First-principles data

## C<sub>2</sub>SbZr<sub>3</sub> (P6<sub>3</sub>/mmc, No. 194)
DFT-r2SCAN results
formation energy: -1.0 eV/atom

## Au<sub>2</sub>CZr<sub>2</sub> (P-3m1, No. 164), (0001) slab
DFT-r2SCAN results
surface energy: 0.8 J/m2

## Hf<sub>4</sub>N<sub>8</sub>Sc<sub>3</sub> (C2/m, No. 12)
DFT-r2SCAN results
density: 8.77 g/cm³
energy above competing phases: 79 meV/atom
cohesive energy: 7.02 eV/atom
states at Fermi level: 0.11 per eV per atom

## Cs13NaMgGe16 (P21/c)
DFT-r2SCAN results
density: 3.79 g/cm³
energy above competing phases: 3 meV/atom
cohesive energy: 2.69 eV/atom

## KCr20S32 (P2/m)
DFT-r2SCAN results
volume: 19 Å³/atom

## Heusler AlPt<sub>2</sub>Sc
DFT-PBEsol results
bulk modulus: 172 GPa

## bismuth scandate (R3c, No. 161)
DFT-r2SCAN results
shear modulus: 42 GPa
Young's modulus: 109 GPa

## O<sub>6</sub>TeZr<sub>2</sub> (P2<sub>1</sub>, No. 4)
DFT-r2SCAN results
shear modulus: 53 GPa
Young's modulus: 131 GPa